Calculated properties

r2SCAN+rVV10 gives LaLuAl2O6 (P4/mmm, No. 123) a me* of 0.51 m_0. PBEsol predicts that VPtS4 (P-3m1, No. 164) has a maximum site-projected spin moment of 1.350 Bohr magnetons. PBE0 gives Ba6SSe3Te2 (C2/m, No. 12) a computed direct gap Eg,dir of 3.257 eV. PBEsol gives CaLiGa3 (I-4m2) (-4.5% uniaxial strain along [100]) a N(E) within ~0.2 eV of EF of 0.349 states/eV per atom, an E_strain of 8.052 meV per atom and an applied uniaxial stress (σ > 0 for tension) of -2.808 GPa. r²SCAN gives Sc3FeSn (Pm-3m) a V/N of 22 A^3/atom. LDA gives ScSiTe3 (P-31m, No. 162) a V/N of 28 A^3/atom. r2SCAN+D3(BJ) predicts that antimony(III) telluride (P-3m1, No. 164) (+3% [1-100] uniaxial strain) has an E_strain of 5.155 meV per atom and an applied uniaxial stress (σ > 0 for tension) of 1.673 GPa. PET-MAD-S 1.6 (machine-learned potential) predicts that Hg3Cd5S7Se (P3m1, No. 156) (remark: without LO-TO splitting) has an ω_max(Γ) of 295 cm-1. rev-vdW-DF2 gives YScAu2Si2 (P3m1, No. 156) (same cell size and shape as YScAu2Ge2) (remark: doubtful: the average over energy may be far from the value at the Fermi level itself, and can even change the other way) a N(E) within ~0.2 eV of EF of 0.308 states/eV per atom. GFN1-xTB (tight binding) gives Al2B6N5P3 (P3m1, No. 156) a computed band gap Eg of 0.6 eV. r²SCAN predicts that ErFeGa5 (P4/mmm) has a N(E) within ~0.2 eV of EF of 0.546 states/eV per atom, a spin polarization near the Fermi level of -57.32 % and a maximum site-projected spin moment of 2.825 Bohr magnetons. MACE-MPA-0 (machine-learned potential) predicts that TiFeBC (P4/nmm, No. 129) (remark: not the ground state) has a V/N of 9 A^3/atom.